First-principles data

Task: estimate the derived from the RPA on a second structure type (on r2SCAN's orbitals) result for half-Heusler ScPdBi.
Answer: magnitude of the RPA energy difference from the PbFCl-type phase 125 meV atom⁻¹